{"compound": "orthorhombic cadmium gallium selenide", "space_group": "#20", "method": "r²SCAN+rVV10", "ΔHf [eV per atom]": -0.68}
{"compound": "tetragonal TaMo4", "space_group": "#87", "method": "r2SCAN meta-GGA", "V/N [Å³ per atom]": 16.0}
{"compound": "rhombohedral SrHfSb2", "space_group": "#166", "method": "r2SCAN meta-GGA", "V/N [Å³ per atom]": 30.1}
{"compound": "ThCr2Si2-type BaPd2As2 (102)", "method": "r2SCAN meta-GGA", "electron work function [eV]": 3.83}
{"compound": "cubic Ni2Zn3Sn", "space_group": "#227", "method": "r²SCAN+rVV10", "V/N [Å³ per atom]": 14.3}
{"compound": "triclinic Sm4(HO2)(SeO4)4(OH)3", "space_group": "#1", "method": "DD-r²SCANH", "remark": "4f levels left out", "minimum direct energy gap less the fundamental gap with the dielectric-dependent hybrid DD-r²SCANH [eV]": 0.08}
{"compound": "orthorhombic ZnBeGe2N4", "space_group": "#31", "method": "HSE06 hybrid DFT", "electron density-of-states effective mass (HSE06) [m₀]": 0.28, "n-type Fermi surface complexity factor Nv*K* from HSE06": 1, "HSE06 electron effective mass along the lightest direction [m₀]": 0.25, "HSE06 electron effective mass along the heaviest direction [m₀]": 0.32, "minimum vertical separation between the two lowest conduction bands near the CBM (HSE06) [eV]": 1.55, "assured Fermi surface complexity factor for electrons from HSE06": 1}
{"compound": "CdZn2Sn3N6", "space_group": "Pc", "method": "r²SCAN+rVV10", "ΔHf [eV per atom]": -0.07}
{"compound": "trigonal Be6BN4", "space_group": "#164", "method": "r2SCAN meta-GGA", "density [g cm⁻³]": 2.65, "cohesive energy Ec [eV per atom]": 5.23, "electronic density of states at the Fermi level N(EF) [per eV per atom]": 0.057}
{"compound": "cubic HfCo5 (100)", "space_group": "#216", "method": "r2SCAN meta-GGA", "surface energy γ [J/m²]": 2.49}
{"compound": "tetragonal strontium orthogermanate", "space_group": "#139", "system": "Na substituting for Sr", "method": "the study of a defect (r²SCAN, against HSE06's band edges, with one trapped carrier's self-interaction removed)", "dopant formation energy ΔEf at EF = E_VBM + Eg/2 [eV]": 0.31}
{"compound": "triclinic Rb3Zr2I7", "space_group": "#2", "method": "r²SCAN+rVV10", "net magnetization [μB per atom]": 0.00}
{"compound": "tetragonal copper(I) selenide", "space_group": "#90", "method": "r2SCAN meta-GGA", "net magnetization [μB per atom]": 0.00}
{"compound": "monoclinic MnP2O7", "space_group": "#4", "method": "r²SCAN+U", "B0 [GPa]": 83}
{"compound": "orthorhombic AcThRh2", "space_group": "#59", "method": "r2SCAN meta-GGA", "formation energy with respect to competing phases [meV per atom]": 18, "electronic density of states at the Fermi level N(EF) [per eV per atom]": 0.58}
{"compound": "rock-salt scandium phosphide (100)", "space_group": "#225", "method": "the study of adsorption in HSE06 (starting from r²SCAN's structures)", "Ead of H using HSE06 [eV]": 0.73, "CO adsorption energy (HSE06) [eV]": -0.49, "atomic hydrogen adsorption energy minus CO adsorption energy with the HSE06 hybrid functional [eV]": 1.22}
{"compound": "orthorhombic mercury selenide", "space_group": "#62", "method": "rev-vdW-DF2", "ΔHf [eV per atom]": -0.11, "measured": "HgSe (F-43m): formation enthalpy = -10.35 kcal/mol (298 K)"}
{"compound": "orthorhombic ScAl3C3", "space_group": "#62", "method": "HSE06 hybrid DFT", "computed electronic band gap [eV]": 0.87}
{"compound": "tetragonal gallium arsenide (100)", "space_group": "#136", "method": "r2SCAN meta-GGA", "surface energy γ [J/m²]": 0.46, "measured": "GaAs (zinc-blende, F-43m): surface energy = 0.86 J/m² ((110) face)"}
{"compound": "trigonal Cu3Al7O12", "space_group": "#162", "method": "r2SCAN meta-GGA", "energy separation to the next conduction band at the CBM [eV]": 3.04, "minimum VB1–VB2 splitting over states near the VBM [eV]": 0.13, "lowest hole effective mass in any crystal direction [m₀]": 3.89, "absolute VBM offset between spin channels [eV]": 0.00, "vertical energy spacing from the valence band edge to the next band below [eV]": 0.13}
{"compound": "low-temperature tetragonal La2NiO4", "method": "HSE06 hybrid DFT", "ΔHf [eV per atom]": -2.92}
{"compound": "triclinic NaGdGe38Se8S32", "space_group": "#1", "method": "r2SCAN meta-GGA", "remark": "the magnetic order is undecided", "net magnetization [μB per atom]": 0.09}
{"compound": "tetragonal Y3Ir4Pb2", "space_group": "#139", "method": "r2SCAN meta-GGA", "V/N [Å³ per atom]": 21.4}
{"compound": "triclinic Cu3Ta2O8 (01-1)", "space_group": "#2", "method": "r²SCAN+U+rVV10", "surface energy γ [J/m²]": 1.08}